{"formula": "amorphous phase of InGaZnO4 (3 K/ps quench)", "case": "In atom (bonded to 6 O at 2.06 to 2.39 Å), quenched sample no. 6, free of defects", "xc": "r2SCAN with semicore states", "remark": "such values missed their lab check, which had only other elements; a learned potential made the glass", "¹¹⁵In quadrupolar coupling constant C_Q [MHz]": 250}
{"formula": "amorphous InGaO_x (In/Ga = 3/1)", "case": "In atom (with a share of the trapped electrons; neighbours O at 2.08, 2.08 and 2.31 Å; nearest metal In at 2.66 Å; 3.72 Å from the defect) at interstitial H (charge -1; as a hydroxyl; nearest metals In at 2.5 Å, In at 2.5 Å, In at 2.8 Å, In at 3.0 Å and In at 3.3 Å)", "xc": "LAK on r2SCAN geometries", "remark": "such values missed their lab check, which had only other elements; a learned potential made the glass; it may ionize in a larger cell; metals trap two of the electrons, and in HSE06 such forms are almost never as stable as charge +1; includes a lasting rearrangement of the glass", "¹¹⁵In quadrupolar coupling constant C_Q [MHz]": 559, "EFG asymmetry parameter η": 0.54}
{"formula": "amorphous InGaO_x (In/Ga = 2/1)", "case": "In atom (bonded to 5 O; 2.82 Å from the defect) at an O vacancy (charge +2; the missing O was bonded to 4 In; nearest metals In at 2.3 Å, In at 2.4 Å, In at 2.5 Å, In at 2.8 Å and In at 3.0 Å)", "xc": "r²SCAN", "remark": "such values missed their lab check, which had only other elements; a learned potential made the glass", "¹¹⁵In quadrupolar coupling constant C_Q [MHz]": 314, "EFG asymmetry parameter η": 0.75}
{"formula": "amorphous In-Ga-Zn oxide (In:Ga:Zn = 2:3:1)", "case": "In atom (bonded to 5 O; 2.66 Å from the defect) at interstitial H (charge +1; as a hydroxyl; nearest metals Ga at 2.5 Å, In at 2.7 Å, In at 2.9 Å, Zn at 3.1 Å and Ga at 3.1 Å)", "xc": "LAK on r2SCAN geometries", "remark": "such values missed their lab check, which had only other elements; a learned potential made the glass; the sign means little, as η is near 1", "¹¹⁵In quadrupolar coupling constant C_Q [MHz]": -170}
{"formula": "amorphous InGaO_x (In/Ga = 1/5)", "case": "In atom (bonded to 5 O; 3.42 Å from the defect) at an O vacancy (charge +2; the missing O was bonded to 3 Ga; nearest metals Ga at 2.2 Å, Ga at 2.3 Å, Ga at 2.3 Å, Ga at 3.4 Å and In at 3.4 Å)", "xc": "r²SCAN", "remark": "such values missed their lab check, which had only other elements; a learned potential made the glass; the sign means little, as η is near 1", "¹¹⁵In quadrupolar coupling constant C_Q [MHz]": 246, "EFG asymmetry parameter η": 0.94}
{"formula": "amorphous In-Ga-Zn oxide (In:Ga:Zn = 4:1:1)", "case": "In atom (bonded to 5 O; 3.64 Å from the defect) at an O vacancy (charge 0; the missing O was bonded to 4 In; nearest metals In at 1.8 Å, In at 2.0 Å, In at 2.4 Å, In at 2.7 Å and In at 3.6 Å)", "xc": "HSE06 on r2SCAN geometries", "remark": "such values missed their lab check, which had only other elements; a learned potential made the glass; it may ionize in a larger cell", "¹¹⁵In quadrupolar coupling constant C_Q [MHz]": 199}
{"formula": "amorphous In-Ga oxide (In:Ga = 1:2)", "case": "In atom (bonded to 5 O; 3.56 Å from the defect) at an O vacancy with two H 3.5 and 4.1 Å away (charge 0; as two H on metals; the missing O was bonded to 1 In and 2 Ga; the metals nearest to the vacant site are Ga at 2.0 Å, In at 2.0 Å, Ga at 2.3 Å, In at 3.0 Å and In at 3.5 Å)", "xc": "HSE06 on r2SCAN geometries", "remark": "such values missed their lab check, which had only other elements; a learned potential made the glass", "¹¹⁵In quadrupolar coupling constant C_Q [MHz]": -126}
{"formula": "amorphous InZnO_x (In/Zn = 1/5)", "case": "In atom (bonded to 6 O; 3.47 Å from the defect) at an O vacancy holding one H (charge -1; as H on metal; the missing O was bonded to 1 In and 3 Zn; nearest metals Zn at 1.7 Å, Zn at 1.9 Å, In at 2.1 Å, Zn at 2.6 Å and Zn at 2.9 Å)", "xc": "HSE06 on r2SCAN geometries", "remark": "such values missed their lab check, which had only other elements; a learned potential made the glass; it may ionize in a larger cell; metals trap two of the electrons, and in HSE06 such forms are almost never as stable as charge +1", "¹¹⁵In quadrupolar coupling constant C_Q [MHz]": 222}
{"formula": "glassy In2O3", "case": "In atom (bonded to 6 O at 2.12 to 2.33 Å), quenched sample no. 5, free of defects", "xc": "r2SCAN with semicore states", "remark": "such values missed their lab check, which had only other elements; a learned potential made the glass", "¹¹⁵In quadrupolar coupling constant C_Q [MHz]": 131}
{"formula": "amorphous InGaZnO_x (In/Ga/Zn molar ratio 5/1/6)", "case": "In atom (bonded to 5 O at 2.08 to 2.34 Å), quenched sample no. 7, free of defects", "xc": "r2SCAN with semicore states", "remark": "such values missed their lab check, which had only other elements; a learned potential made the glass", "¹¹⁵In quadrupolar coupling constant C_Q [MHz]": 268}
{"formula": "amorphous InGaZnO_x (In/Ga/Zn molar ratio 3/1/1)", "case": "In atom (bonded to 5 O at 2.05 to 2.47 Å), quenched sample no. 7, free of defects", "xc": "r2SCAN with semicore states", "remark": "such values missed their lab check, which had only other elements; a learned potential made the glass", "¹¹⁵In quadrupolar coupling constant C_Q [MHz]": -359}
{"formula": "amorphous InGaZnO_x (In/Ga/Zn molar ratio 1/3/6)", "case": "In atom (bonded to 6 O at 2.08 to 2.41 Å), quenched sample no. 6, free of defects", "xc": "LAK on r2SCAN geometries", "remark": "such values missed their lab check, which had only other elements; a learned potential made the glass", "¹¹⁵In quadrupolar coupling constant C_Q [MHz]": -124}
{"formula": "amorphous In-Zn oxide (In:Zn = 1:3)", "case": "In atom (neighbours O at 2.08, 2.15, 2.24 and 2.31 Å; H at 1.76 Å; nearest metal Zn at 2.95 Å; 1.76 Å from the defect) at interstitial H (charge -1; as H on metal; nearest metals In at 1.8 Å, Zn at 2.5 Å, Zn at 2.6 Å, Zn at 2.7 Å and Zn at 3.2 Å)", "xc": "r²SCAN", "remark": "such values missed their lab check, which had only other elements; a learned potential made the glass; usually not the lowest form at this charge", "¹¹⁵In quadrupolar coupling constant C_Q [MHz]": -304, "EFG asymmetry parameter η": 0.54}
{"formula": "amorphous InGaZnO_x (In/Ga/Zn molar ratio 1/2/1)", "case": "In atom (neighbours O at 2.08, 2.16, 2.17, 2.23 and 2.27 Å; nearest metal Ga at 2.93 Å; 3.03 Å from the defect) at an O vacancy (charge +2; the missing O was bonded to 1 In, 1 Ga and 1 Zn; nearest metals Ga at 1.9 Å, Zn at 2.1 Å, In at 3.0 Å, In at 3.1 Å and In at 3.4 Å)", "xc": "r²SCAN", "remark": "such values missed their lab check, which had only other elements; a learned potential made the glass; the structure isn't a minimum in HSE06; includes a lasting rearrangement of the glass", "¹¹⁵In quadrupolar coupling constant C_Q [MHz]": 304, "EFG asymmetry parameter η": 0.62}
{"formula": "amorphous InGaZnO_x (In/Ga/Zn molar ratio 1/4/1)", "case": "In atom (bonded to 6 O; 3.27 Å from the defect) at an O vacancy holding two H (charge +2; as one H on metal and a hydroxyl; the missing O was bonded to 1 In, 1 Ga and 2 Zn; nearest metals Zn at 1.9 Å, Zn at 2.0 Å, Ga at 2.2 Å, In at 2.4 Å and Ga at 3.5 Å)", "xc": "r²SCAN", "remark": "such values missed their lab check, which had only other elements; a learned potential made the glass; the structure isn't a minimum in HSE06; the sign means little, as η is near 1", "¹¹⁵In quadrupolar coupling constant C_Q [MHz]": 240, "EFG asymmetry parameter η": 0.95}
{"formula": "amorphous InGaO_x (In/Ga = 1/1)", "case": "In atom (bonded to 4 O; 1.82 Å from the defect) at an O vacancy with one H 3.2 Å away (charge -1; as H on metal; the missing O was bonded to 3 In and 1 Ga; the metals nearest to the vacant site are Ga at 1.7 Å, In at 1.8 Å, In at 2.5 Å, Ga at 3.6 Å and Ga at 3.7 Å)", "xc": "LAK on r2SCAN geometries", "remark": "such values missed their lab check, which had only other elements; a learned potential made the glass; metals trap two of the electrons, and in HSE06 such forms are almost never as stable as charge +1", "¹¹⁵In quadrupolar coupling constant C_Q [MHz]": 300}
{"formula": "amorphous InZnO_x (In/Zn = 5/1)", "case": "In atom (bonded to 5 O; 3.96 Å from the defect) at an O vacancy (charge +2; the missing O was bonded to 3 In; nearest metals In at 2.3 Å, In at 2.5 Å, In at 3.0 Å, In at 3.6 Å and In at 3.7 Å)", "xc": "r²SCAN", "remark": "such values missed their lab check, which had only other elements; a learned potential made the glass; includes a lasting rearrangement of the glass", "¹¹⁵In quadrupolar coupling constant C_Q [MHz]": 168, "EFG asymmetry parameter η": 0.25}
{"formula": "amorphous InGaZnO_x (In/Ga/Zn molar ratio 1/1/4)", "case": "In atom (bonded to 6 O; 3.89 Å from the defect) at an O vacancy holding two H (charge 0; as two H on metals; the missing O was bonded to 2 In and 2 Zn; nearest metals In at 2.0 Å, Zn at 2.1 Å, Zn at 2.2 Å, In at 2.9 Å and Ga at 3.1 Å)", "xc": "HSE06 on r2SCAN geometries", "remark": "such values missed their lab check, which had only other elements; a learned potential made the glass", "¹¹⁵In quadrupolar coupling constant C_Q [MHz]": 179}
{"formula": "amorphous InZnO_x (In/Zn = 2/1)", "case": "In atom (bonded to 5 O; 3.49 Å from the defect) at an O vacancy (charge +2; the missing O was bonded to 3 In; nearest metals In at 2.0 Å, In at 2.5 Å, In at 3.4 Å, In at 3.5 Å and In at 3.7 Å)", "xc": "LAK on r2SCAN geometries", "remark": "such values missed their lab check, which had only other elements; a learned potential made the glass", "¹¹⁵In quadrupolar coupling constant C_Q [MHz]": -123}
{"formula": "amorphous InZnO_x (In/Zn = 1/1)", "case": "In atom (bonded to 6 O; 2.65 Å from the defect) at interstitial H (charge -1; as H on metal; nearest metals In at 1.9 Å, In at 2.0 Å, In at 2.6 Å, In at 3.2 Å and In at 3.5 Å)", "xc": "HSE06 on r2SCAN geometries", "remark": "such values missed their lab check, which had only other elements; a learned potential made the glass; usually not the lowest form at this charge", "¹¹⁵In quadrupolar coupling constant C_Q [MHz]": -96}
{"formula": "amorphous InGaZnO_x (In/Ga/Zn molar ratio 10/1/1)", "case": "In atom (bonded to 6 O; 3.06 Å from the defect) at interstitial H (charge -1; as H on metal; nearest metals In at 1.8 Å, In at 2.6 Å, In at 2.9 Å, In at 3.0 Å and In at 3.1 Å)", "xc": "LAK on r2SCAN geometries", "remark": "such values missed their lab check, which had only other elements; a learned potential made the glass; the structure isn't a minimum in HSE06; usually not the lowest form at this charge", "¹¹⁵In quadrupolar coupling constant C_Q [MHz]": 356}
{"formula": "amorphous InGaZnO_x (In/Ga/Zn molar ratio 5/1/3)", "case": "In atom (bonded to 6 O; 2.49 Å from the defect) at interstitial H (charge +1; as a hydroxyl; nearest metals In at 2.5 Å, In at 2.6 Å, Zn at 2.6 Å, In at 2.7 Å and Zn at 2.7 Å)", "xc": "LAK on r2SCAN geometries", "remark": "such values missed their lab check, which had only other elements; a learned potential made the glass", "¹¹⁵In quadrupolar coupling constant C_Q [MHz]": 203}
{"formula": "amorphous In-Ga-Zn oxide (In:Ga:Zn = 3:2:1)", "case": "In atom (bonded to 5 O; 2.49 Å from the defect) at interstitial H (charge -1; as a hydroxyl; nearest metals Ga at 2.3 Å, In at 2.5 Å, Ga at 2.5 Å, In at 2.6 Å and In at 2.9 Å)", "xc": "HSE06 on r2SCAN geometries", "remark": "such values missed their lab check, which had only other elements; a learned potential made the glass; metals trap two of the electrons, and in HSE06 such forms are almost never as stable as charge +1; includes a lasting rearrangement of the glass", "¹¹⁵In quadrupolar coupling constant C_Q [MHz]": 207}